Calculated properties

Q: What does DFT-r2SCAN give for NbMoNi₆ (P3̄m1) ((2,2) superlattice)?
A: The density is 9.505 g/cm³, the mean distance to the nearest neighbour is 2.504 Å, the lattice constant a is 5.049 Å, the lattice constant c is 8.563 Å, the mean distance from Mo to its 12 nearest neighbours is 2.551 Å and the mean distance from Nb to its 12 nearest neighbours is 2.572 Å.

Task: estimate the DFT-r2SCAN result for In₂GaAlSb₂As₂ (Cm) ((2,2) superlattice).
Answer: mean electron effective mass 0.04 m_e

Q: What does PET-OMat-S (machine-learned potential) give for TaTiSi₄ (P2/c) ((2,2) superlattice)?
A: The volume is 14.4 Å³/atom.

Q: What does PBEsol+DMFT give for W₈CoNi (P4/m) ((1,1) superlattice)?
A: The largest lasting moment of a d shell in the paramagnet is 0.908 μB, the largest instantaneous moment of a d shell is 1.647 μB and the mass enhancement of the quasiparticles is 1.591.

Q: What does BEEF-vdW give for Hf₂O (P3̄m1)?
A: The volume is 15.6 Å³/atom.

Task: estimate the DFT-r2SCAN result for YBiO4 (C2/c).
Answer: formation energy -2.21 eV/atom

Task: estimate the MACE-MPA-0 (machine-learned potential) result for CrMoB (P4/mbm) (1 + 1 superlattice).
Answer: shear modulus (Hill average) 150.6 GPa, Young's modulus (Hill average) 377.8 GPa, Poisson's ratio (Hill average) 0.254, longitudinal speed of sound in a polycrystal 7.479 km/s, transverse speed of sound in a polycrystal 4.293 km/s and elastic Debye temperature 643.2 K

Task: estimate the MACE-MPA-0 (machine-learned potential) result for Mn₂Ir₅Rh₅ (Pmma) ((2,2) superlattice).
Answer: bulk modulus 279 GPa

Q: What does SevenNet-l3i5 (machine-learned potential) give for AgAuC2O6 (R-3) (1 + 1 superlattice)?
A: The volume is 12.4 Å³/atom.

Task: estimate the PET-OMat-S (machine-learned potential) result for Be₈CoIrAl₂ (P4̄m2) ((1,1) superlattice).
Answer: formation energy -0.46 eV/atom

Task: estimate the DFT-HSE06 result for Sn₃Pb₃Se₂Te₄ (Pm).
Answer: computed band gap 0.33 eV

Task: estimate the DFT (LDA) result for Nb₂Co₃Ge (P6₃/mmc).
Answer: density of states within about 0.4 eV of the Fermi level 1.202 states/eV per atom